DFT results

When trigonal Y₂InN₃ [P-3m1] (15 GPa) is calculated with GW (G₀W₀@LDA), the calculated bandgap energy is 2.13 eV.
We ran r2SCAN on tetragonal Pd₃Ni₄Ge₄Si [I4mm] ((001) in-plane biaxial strain of +2%) and found that its calculated bandgap energy is 0.00 eV.
We ran PBE on rhombohedral Ge₃C [R3m] and found that its lowest Γ-point phonon frequency excluding acoustic modes (imaginary reported as negative) is 80.78 1/cm.
When rhombohedral germanium(II) selenide is calculated with PET-OMat-S (machine-learned potential), the lowest Γ-point phonon frequency excluding acoustic modes (imaginary reported as negative) is 109.1 1/cm.